Computed values

r2SCAN gives the cubic Ti₆PtSb (110) surface (space group Pm-3) a WF of 3.32 eV.

r2SCAN+rVV10 gives CuAuTe4 (space group P2/c) a volumetric mass density of 7.95 g/cm3, a decomposition energy (negative if stable) of -11 meV atom⁻¹, an E_coh of 3.03 eV per atom and a density of states at the Fermi level of 0.07 per eV per atom. Measurements on CuAuTe4 (kostovite, Pma2) find a density of 7.94 g/cm³ (calculated from cell).

r2SCANh gives tetragonal Ag₆GeO₄(SO₄) (space group I4₁/amd) a net magnetization of 0.00 Bohr magnetons per atom.

r2SCAN gives tetragonal Mg₅Ag₄ (space group I4/mmm) a net magnetization of 0.00 Bohr magnetons per atom.

r2SCAN gives tetragonal PdB₂O₄ (space group I-42d) a volumetric mass density of 4.91 g/cm3, a decomposition energy (negative if stable) of -10 meV atom⁻¹ and an E_coh of 5.97 eV per atom. When it is measured, the density is 4.92 g/cm³ (CuB2O4 type, single crystal, calculated from lattice parameters, X-ray).

PBEsol gives orthorhombic W₃B₂ (space group Cmmm) a volume per atom of 11.4 A^3/atom.

r2SCAN gives Ti4MnSb2 (space group I4/mcm) a volume per atom of 19.1 A^3/atom.

r2SCAN gives orthorhombic MoFe₁₄Co (space group Cmmm) a mean energy for a set of vacant lattice sites of 1.54 eV.

PBEsol gives orthorhombic Hf₄SiC₂ (space group Cmcm) a modulus of rigidity of 114 GPa and an E-modulus of 284 GPa.

r2SCAN+rVV10 gives monoclinic Ag₁₆Sn₇WSe₁₆S₈ (space group Pm) a calculated band gap of 0.18 eV.

r2SCAN predicts that a dilute Mo impurity in monoclinic V₈GaC₄ (space group C2/m) has a molybdenum heat of solution of 0.16 eV, a Mo dissolution enthalpy under solute-saturated conditions of 0.20 eV and a volume change per Mo solute atom of 0.1 Å^3.

r2SCAN predicts that VFe4 (space group Fmmm) has a modulus of rigidity of 69 GPa and an E-modulus of 183 GPa.

r2SCAN gives tetragonal W₂AlSi₃ (space group P4mm) an E_f of -0.27 eV per atom.

r2SCAN gives the monoclinic Ca₈Ta₁₁AsO₃₈ (100) surface (space group P2) a γ_surf of 0.99 J/m^2.

r2SCAN predicts that monoclinic Pm₂Ni (space group C2/m) has a bulk modulus K of 47 GPa.

r2SCAN+rVV10 predicts that Va_Mo⁰ in trigonal Mo₂SeS₃ (space group P3m1) has a ΔM_tot per vacancy of 0.00 μB.

r2SCANh gives triclinic LiCa₇Si₈Te₈O₄₈ (space group P1) a volumetric mass density of 4.54 g/cm3 and a decomposition energy (negative if stable) of 44 meV atom⁻¹.

HSE06 predicts that triclinic PtSc₇Mo₁₂O₄₈ (space group P1) has a calculated band gap of 2.38 eV.

HSE06 predicts that monoclinic Sr₂ScTaO₆ (space group P2₁/c) has a calculated band gap of 5.14 eV.

r2SCAN gives the tetragonal Ba₄Sb₂O (112) surface (space group I4mm) a γ_surf of 0.55 J/m^2.

HSE06 gives tetragonal MgCdZn₂Te₄ (space group I-42m) a calculated Eg^dir of 2.24 eV.

r2SCAN gives the (110) surface of Sc12Co6In (space group Im-3) a r²SCAN adsorption energy E_ads of molecularly adsorbed CH₄ of -0.23 eV.

r2SCAN gives cubic V₃Al₂C (space group P4₁32) a volume per atom of 12.2 A^3/atom.

PBEsol predicts that the monoclinic Ti₄Ge₃Si (012) surface (space group P2₁/m) has a WF of 4.09 eV.